Calculated properties

crystal & symmetry & theory & formation enthalpy [eV/atom] \\
\hline
NbRhSi & Pnma, no. 62 & r²SCAN & -0.9 \\
K2B3C3 & P321 & r2SCAN+rVV10 & 0.1 \\
Zn4GaAl5S12 & P1, no. 1 & HSE06 & -1.1 \\
HfPd2Zn & I4/mmm, no. 139 & r²SCAN & -0.7 \\
Mg3Al2Ge3As8 & I-43m, no. 217 & PBEsol & -0.2 \\
BaPdPt2 & P6_3/mmc, no. 194 & r²SCAN & -0.7 \\
(COS)(CO2)7 & R3 & r2SCAN+rVV10 & -1.3 \\
NaMg2Ta3Re2 & P4/mmm, no. 123 & r²SCAN & 0.0 \\